DFT results

HSE06 gives the (100) facet of SnSrS$_2$ in Pmn2$_1$ (6.2 Å thin film) (remark: doubtful: it includes the strain energy of another functional's geometry) a surface energy γ of 0.8 J/m^2.
rev-vdW-DF2 gives Nb$_2$Ta$_2$TiC$_4$ in Cm (remark: doubtful: it includes the strain energy of another functional's geometry) an enthalpy of formation of -0.7 eV atom⁻¹.
r2SCAN gives Hg$_8$CdMgS$_8$Se$_2$ in C2 a volume of 26 Å³/atom.
PBEsol gives SnPd$_6$La$_2$ in P$\bar{3}$m1 an electronic density of states near the Fermi level (within about 0.2 eV) of 0.540 states/eV per atom, a polycrystalline shear modulus in the Voigt-Reuss-Hill approximation of 26.09 GPa, a Young's modulus (Voigt–Reuss–Hill average) of 72.83 GPa, an elastic stiffness c11 of 178.4 GPa, an elastic stiffness c12 of 93.55 GPa and an elastic stiffness c13 of 90.27 GPa.
r2SCAN gives a neutral Ga vacancy in Nb3GaC in Cmcm (30-atom cell) an average nearest-neighbor outward relaxation at the defect site of -0.038 Å and a maximum host-atom displacement Δr$_{max}$ of 0.133 Å.
r2SCAN predicts that a $\mathrm{Cs_{i}}^{0}$ center in VNaCs$_2$I$_6$ in P$\bar{3}$m1 (30-atom supercell) has a maximum host-atom displacement Δr$_{max}$ of 0.832 Å.
r2SCAN gives Al$_2$CuRu in Fm$\bar{3}$m an electronic density of states near the Fermi level (within about 0.2 eV) of 0.381 states/eV per atom and an average electron speed at the Fermi level of 7.195 10⁵ m/s.
HSEsol+SOC predicts that the (110) facet of Ge$_2$STe in P2$_1$/m (16.4 Å thin film) has a calculated min. direct gap of 1.008 eV.
PBEsol gives a $\mathrm{Pt_{Ir}}$ center (site 2 of 2) in Ir$_6$CrTi in P4/mmm (1 out of 24) a lattice constant a of 5.386 Å, a cell parameter along the c axis of 3.803 Å, an average nearest-neighbor distance at the 12-coordinate dopant site of 2.709 Å and a relative change in mean atomic volume of 0.223 %.
LDA predicts that the (110) facet of Co$_2$ZrMg in Fm$\bar{3}$m (6.5 Å thin film) has an electronic density of states near the Fermi level (within about 0.2 eV) of 0.841 states/eV per atom.
r2SCAN+SOC predicts that the (11$\bar{2}$0) facet of MoW$_3$C$_4$ in P$\bar{6}$m2 (4.3 Å thin film) has an electronic density of states near the Fermi level (within about 0.2 eV) of 0.631 states/eV per atom.
SevenNet-l3i5 (machine-learned potential) gives a neutral O vacancy (site 1 of 2) in Ca2ZnO3 in Immm (30-atom cell, from the pure elements) a formation energy E$_f$ of 5.3 eV.